Within PBEsol, a sheet of Sn3GeSSe7 (+1% biaxial strain in its plane) (remark: doubtful) is found to have an electron affinity of 5.51 eV.

Within PBE, a freestanding sheet of GeTe is found to have an electron affinity of 3.38 eV.

Within PBE, a freestanding sheet of Bi₂SSeTe (remark: doubtful) is found to have an electron affinity of 5.11 eV.

Within LDA, a freestanding sheet of SnSb₂Te₄ (uniaxial ΔL/L_0 = +1.5% along the in-plane direction orthogonal to a shortest lattice vector) is found to have an electron affinity of 4.62 eV.